DFT results

Ga$_4$N$_2$PSb (space group Cm) was studied in HSE, where its ΔE$_f$ equals -0.03 eV atom⁻¹.
WTiSi$_2$ (space group P4mm) was studied in PET-OMAD-S (machine-learned potential), where its ΔE$_f$ equals -0.41 eV atom⁻¹.
TiIrCuGa (space group F$\bar{4}$3m) was studied in LDA, where its ΔE$_f$ equals -0.53 eV atom⁻¹.
Lu$_2$SnSe (space group R$\bar{3}$m) was studied in SCAN+rVV10 (remark: doubtful: it includes the strain energy of another functional's geometry), where its ΔE$_f$ equals -1.23 eV atom⁻¹.
Within GGA-PBEsol, MgHfAg$_4$ (space group Cmmm) is found to have a ΔE$_f$ of -0.14 eV atom⁻¹.
Within r²SCAN, WNi$_3$Zn$_2$ (space group P4/mmm) is found to have a ΔE$_f$ of -0.15 eV atom⁻¹.
Within r²SCAN, CsTlCuAgBr$_3$Cl (space group P1) is found to have a ΔE$_f$ of -1.06 eV atom⁻¹.
Within GGA-PBEsol, Pb$_2$Sn$_2$S$_3$Se (space group R$\bar{3}$m) is found to have a ΔE$_f$ of -0.51 eV atom⁻¹.
Ba$_2$PbV$_6$O$_{18}$ (space group C222) was studied in vdW-DF2 (remark: doubtful: it includes the strain energy of another functional's geometry), where its ΔE$_f$ equals -2.79 eV atom⁻¹.
Within HSE, Ti2Pt2Ni2InAl (space group P-4m2) is found to have a ΔE$_f$ of -0.78 eV atom⁻¹.
RbNa$_2$BN$_2$ (space group I4/mmm) was studied in PET-MAD-S 1.6 (machine-learned potential), where its ΔE$_f$ equals -0.67 eV atom⁻¹.
Within optB88-vdW, Sc$_4$S$_2$TeSeH$_4$ (space group C2/m) (remark: doubtful: it includes the strain energy of another functional's geometry) is found to have a ΔE$_f$ of -1.33 eV atom⁻¹.
Within r²SCAN, Lu$_5$TlWO$_{12}$ (space group P1) is found to have a ΔE$_f$ of -3.19 eV atom⁻¹.
Within PET-OMAD-S (machine-learned potential), MgTaCu$_2$ (space group Fm$\bar{3}$m) is found to have a ΔE$_f$ of 0.10 eV atom⁻¹.
HfSnPtS$_6$ (space group P312) was studied in r²SCAN (remark: doubtful: it includes the strain energy of another functional's geometry), where its ΔE$_f$ equals -0.87 eV atom⁻¹.
Within PET-OMAD-S (machine-learned potential), Mg$_2$Zn$_3$S$_4$Se (space group R3m) is found to have a ΔE$_f$ of -1.02 eV atom⁻¹.